DFT results

Calculations on a two-dimensional structure of BiSb5Se2Te7 in Cm (2L) with DFT-LDA yield an effective mass of electrons of 0.10 m_e.

With r2SCAN meta-GGA, we obtain for CdMgZn2O4 in Pm an effective mass of electrons of 0.22 m_e.

With DFT-LDA, we obtain for ordered Mg0.375Zn0.125Cd0.5S in Pm an effective mass of electrons of 0.17 m_e.

With DFT (PBE), we obtain for Al6WO12 in R-3 (remark: doubtful) an effective mass of electrons of 6.26 m_e.

Calculations on Bi2SeS2 in Pm with DFT-LDA yield an effective mass of electrons of 0.16 m_e.

Calculations on Mg3ZnSe3Te in P1 with DFT-LDA yield an effective mass of electrons of 0.17 m_e.

With DFT (PBE), we obtain for Na4SeO5 in P-1 an effective mass of electrons of 0.50 m_e.

With DFT-LDA, we obtain for a two-dimensional structure of ordered Sn0.25Ge0.75Se in P2_1/m (1 layer thick) an effective mass of electrons of 0.18 m_e.

Calculations on ordered ZnSi0.25Ge0.75N2 in P1 with DFT (PBE) yield an effective mass of electrons of 0.21 m_e.

Calculations on ordered Zn0.5Cd0.5CO3 in R-3 with GLLB-SC yield an effective mass of electrons of 0.67 m_e.

Calculations on a two-dimensional structure of Hg3AsSe3SI in P6_3mc (2L) with PBE+D3(BJ) yield an effective mass of electrons of 0.23 m_e.

With PBE+D3(BJ), we obtain for W2Se3S in Cm (remark: doubtful) an effective mass of electrons of 0.46 m_e.

With DFT (PBEsol), we obtain for Cd6Zn4S6Te3Se in P1 an effective mass of electrons of 0.10 m_e.

With r2SCAN+rVV10, we obtain for Cs2SnCl6 (cesium chlorostannate) in I4/mmm an effective mass of electrons of 0.54 m_e.

With DFT (PBEsol), we obtain for ordered KBr0.25Cl0.75 in Im-3m an effective mass of electrons of 0.37 m_e.

With DFT-LDA, we obtain for a two-dimensional structure of ordered SnPtSe2.5S1.5 an effective mass of electrons of 0.64 m_e.